Nb₆AlGaC₂ in Amm2, #38 was studied in WC (remark: doubtful: it includes the strain energy of another functional's geometry), where its energy of mixing from Nb3GaC and Nb3AlC in the Cmcm structure equals -0.099 meV/atom.